DFT results

orthorhombic ordered In₁.₅Ga₀.₅Sn [Cmmm, No. 65] / r2SCAN meta-GGA / width of the photon-energy range with hyperbolic dispersion 0.00 eV / average imaginary part of the interband relative permittivity (800–2500 nm) 60
monoclinic Au₆Ge₂Sb [C2/m, No. 12] / r2SCAN meta-GGA / width of the photon-energy range with hyperbolic dispersion 0.00 eV / average imaginary part of the interband relative permittivity (800–2500 nm) 72